An S atom (bonded to 3 Mo at 2.36 to 2.37 Å; 3.2 Å from the defect's centre; 1.5 Å into the monolayer MoS2 from the other interface) at an S vacancy (charge -1; spin moment 1 μB; 1.6 Å into the monolayer MoS2 from the interface) in a stack of non-crystalline Al2O3 on top of a single MoS2 monolayer was studied in PBEsol ΔSCF on HSE06+D3(BJ) geometries (remark: atoms' shifts narrowly missed their lab check; one small model of the interface; the mean of any spin-split line), where its core-level S 2p binding-energy shift (relative to the same atom without the defect) equals -0.55 eV.
Within r2SCAN ΔSCF, a Mg substitutional on Hf next to a S substitutional on O (MgHf–SO) in monoclinic HfO2 (No. 14) (charge +2, on the O site with 3 Hf at 2.04 to 2.14 Å, atom: S with 2 O at 1.57 to 1.62 Å, 1 Mg at 2.34 Å and 2 Hf at 2.64 to 3.31 Å, part of the defect) (remark: such values missed their lab check, which had only other elements) is found to have a core-level S 2p binding-energy shift (relative to S on O's site at charge 0) of 5.55 eV, an initial-state part of the S 2p shift (relative to S on O's site at charge 0) of 5.10 eV and a final-state (screening) part of the S 2p shift (relative to S on O's site at charge 0) of 0.45 eV.